DFT results

Calculations on TaAgZn$_6$ (No. 123) with BEEF-vdW yield an atomic volume of 16 Å³/atom.
Calculations on Hf$_2$Nb$_2$CN (No. 156) (on the lattice of Ti2Nb2CN) with OFR2 yield a density of electronic states g(E) within roughly 0.2 eV on either side of the Fermi level of 0.532 states/eV per atom.
With HSE06, we obtain for MgAg$_2$SnS$_4$ (No. 111) a calculated energy gap of 1.6 eV.
Calculations on Ti3Nb2VGeSi2 (Amm2) with PET-MAD-S 1.6 (machine-learned potential) yield a Hill-averaged shear modulus G$_H$ of 86.27 GPa, an E$_{VRH}$ of 219.9 GPa, a ν$_H$ of 0.274, a v$_L$ (polycrystal) of 6.804 km/s, a transverse elastic wave velocity in the polycrystal of 3.795 km/s and a θ$_D$ from elastic constants of 502.6 K.
With r²SCAN, we obtain for GeHfO$_3$ (No. 221) (at 9 GPa) (remark: doubtful) a directional harmonic mean hole mass ⟨1/m$_h$*⟩⁻¹ of 1.613 m_0.
Calculations on HfZr2Pt4Ge4 (Immm) with GGA-PBEsol yield a wavenumber of the lowest-lying optical phonon at the Brillouin zone centre (negative if imaginary) of 32.90 1/cm.
With ωB97X, we obtain for Rb$_2$CuCrCl$_6$ (No. 164) (spins parallel) a calculated energy gap of 7.1 eV.
With vdW-DF, we obtain for CaCoRuGe$_2$ (No. 119) (remark: doubtful: it includes the strain energy of another functional's geometry) a ΔH$_f$ of -0.4 eV/atom.
With HSE06@PBE, we obtain for CdCN2 (I-42d) a calculated E$_g$ (direct) of 4.090 eV.
Calculations on Au$_2$GeO$_3$ (No. 9) with r2SCAN0 yield a calculated E$_g$ (direct) of 2.641 eV.
Calculations on Cs$_2$Al$_2$Se$_3$S (No. 6) with GGA-PBEsol yield an optical extinction coefficient at a wavelength of 193 nm of 1.720.
Calculations on K$_2$NiH$_4$ (No. 139) with r²SCAN yield an atomic volume of 17 Å³/atom.
With HSEsol, we obtain for GePb$_8$C$_3$ (No. 156) a density of electronic states g(E) within roughly 0.4 eV on either side of the Fermi level of 0.336 states/eV per atom.
With PBEsol+SOC, we obtain for MoPt$_3$Cu$_2$ (No. 123) a density of electronic states g(E) within roughly 0.2 eV on either side of the Fermi level of 0.662 states/eV per atom.
With r²SCAN, we obtain for Cr2MoVN4 (P-6m2) a calculated energy gap of 0.0 eV.
With r²SCAN, we obtain for Zr6RuSe (P-1) a crystallographic density D$_x$ of 6.906 g/cm^3, a mean nearest-neighbour distance of 2.604 Å, a unit-cell parameter a of 5.362 Å, a unit-cell parameter b of 5.922 Å, a unit cell dimension c of 6.023 Å and a mean Se-site bond distance (CN = 6) of 2.616 Å.
With PET-MAD-S 1.6+D3(BJ) (machine-learned potential), we obtain for Ba4SbTe2Cl (I4/mmm) a wavenumber of the lowest-lying optical phonon at the Brillouin zone centre (negative if imaginary) of 40.49 1/cm.
Calculations on Ba2GaSb2 (Cmc21) with PET-MAD-S 1.6 (machine-learned potential) yield a wavenumber of the lowest-lying optical phonon at the Brillouin zone centre (negative if imaginary) of 17.01 1/cm.
Calculations on Co$_5$Ni$_3$ (No. 65) with MN15-L yield a density of electronic states g(E) within roughly 0.2 eV on either side of the Fermi level of 0.896 states/eV per atom, a spin polarization around the Fermi energy of -73.23 % and a maximum site-projected spin moment of 2.066 μB.
With LDA, we obtain for Sn2VSe5Te (P3m1) (remark: doubtful: it includes the strain energy of another functional's geometry) a ΔH$_f$ of -0.3 eV/atom.
Calculations on SrIrGe$_3$ (No. 107) (-0.75% uniaxial strain along [110]) with optB88-vdW yield a density of electronic states g(E) within roughly 0.2 eV on either side of the Fermi level of 0.335 states/eV per atom.
Calculations on Fe$_2$Ru$_9$Ag (No. 123) with rMS-RPBEl yield a density of electronic states g(E) within roughly 0.4 eV on either side of the Fermi level of 1.083 states/eV per atom, a spin polarization around the Fermi energy of 0.61 % and a maximum site-projected spin moment of 2.277 μB.
With r²SCAN, we obtain for SrGa$_2$P$_2$ (No. 194) a calculated energy gap of 0.4 eV.
Calculations on BaCu$_3$O$_4$ (No. 65) (-2.25% uniaxial strain along [100]) with r²SCAN (remark: doubtful: the result may owe much to the strain of another method's geometry) yield a calculated energy gap of 0.3 eV.